DFT results

orthorhombic barium disilicide (Pnma)
functional: evGW0@r²SCAN
computed width of the largest electronic gap close to EF: 1.499 eV
computed HOMO-LUMO gap: 1.499 eV
expt.: band gap = 1.3 eV

Zr7TiN8 (P4/mmm), neutral N vacancy (site 3 of 4), 32-atom cell, from the pure elements
functional: r²SCAN+SOC
energy of formation: 3.34 eV

(1 1 0) MnRhTe surface (F-43m), 6.4 Å thick film
functional: HSEsol
electronic density of states near the Fermi level (within about 0.2 eV): 0.297 states/eV per atom
spin polarization ratio near the Fermi energy: 77.77 %
largest on-site spin moment: 4.326 Bohr magnetons

baddeleyite (zirconium dioxide), substitutional Ga on the Zr site, 1 out of 8
functional: DFT-PBEsol
energy of substitution: 7.68 eV

TiWO5 (Cm)
functional: MS0
remark: doubtful: it includes the strain energy of another functional's geometry
formation energy from the elements: -2.54 eV/atom

Mn2CrCGe (I4/mcm)
functional: SevenNet-l3i5 (machine-learned potential)
second-order elastic constant C11: 302.9 GPa
second-order elastic constant C12: 179.3 GPa
second-order elastic constant C13: 118.4 GPa
second-order elastic constant C33: 235.3 GPa
second-order elastic constant C44: -68.73 GPa

In4GaAl3Sb8 (R3m), substitutional Pb on the In site (site 1 of 2), 1 out of 8
functional: rev-vdW-DF2
computed HOMO-LUMO gap: 0.000 eV

TaNbCN (P3m1), neutral Ta vacancy (next to 3 C and 3 N), calculated in a cell of 48 atoms
functional: DFT-r2SCAN
average nearest-neighbor outward relaxation at the defect site: 0.064 angstrom
largest displacement of a host atom: 0.087 angstrom

CaMgY2 (P4mm), substitutional Cd on the Ca site, 1 out of 8
functional: SG4
electronic density of states near the Fermi level (within about 0.4 eV): 1.231 states/eV per atom

Pt2Ni12Si7 (P-6), neutral Si vacancy (site 1 of 3), 42-atom cell
functional: r²SCAN+rVV10+SOC
electronic density of states near the Fermi level (within about 0.4 eV): 0.510 states/eV per atom

calcium pyroniobate (C2/m)
functional: MACE-MPA-0 (machine-learned potential)
wavenumber of the lowest-lying optical phonon at the Brillouin zone centre (negative if imaginary): 80.06 cm⁻¹

Zr2Sn3S10 (P-3m1), neutral Sn vacancy (site 2 of 2), 45-atom cell, from the pure elements
functional: HSE06+D3(BJ)
remark: doubtful: it includes the strain energy of another functional's geometry
energy of formation: 3.56 eV